Calculated properties

Q: What does HSE06 give for a thin film exposing the (010) face of In2Hf (approximately 14 Å thick, with Sn on the outermost In sites)?
A: The workfunction is 3.82 eV.

Task: estimate the EAM (force field) result for the (110) surface of Co2Pd2Ni [I4mm] (3.7 Å film).
Answer: specific surface energy 1.83 J m-2

Task: estimate the PET-OMAD-S (machine-learned potential) result for tetragonal Ru3Nb2Y [P4/mmm] (remark: without LO-TO splitting).
Answer: highest Γ-point phonon frequency 255 cm⁻¹

Q: What does PBEsol give for orthorhombic ZrHfN2 (010) [Pmmn] (d_slab = 6.8 Å)?
A: The density of electronic states g(E) within roughly 0.2 eV on either side of the Fermi level is 0.331 states/eV per atom.

Task: estimate the vdW-DF3-opt2 result for tetragonal Ga6Ag [P4/mmm].
Answer: density of electronic states g(E) within roughly 0.4 eV on either side of the Fermi level 0.368 states/eV per atom

Task: estimate the PBEsol result for trigonal Bi3Ni2CoLa9 [P-3m1].
Answer: average volume per atom 29.8 Å³ per atom

Q: What does BEEF-vdW give for gold incorporated on the nickel sublattice (site 3 of 3) in monoclinic NiPt2Co [Cm] (sublattice concentration 1/12)?
A: The density of electronic states g(E) within roughly 0.4 eV on either side of the Fermi level is 1.241 states/eV per atom, the spin polarization near the Fermi level is -54.91 %, the total magnetization of the cell is 39.59 μB and the highest spin magnetic moment among all atomic sites is 1.953 μB.

Task: estimate the PBEsol result for rock-salt InSe (001) (d_slab = 14.5 Å).
Answer: specific surface energy 0.27 J m-2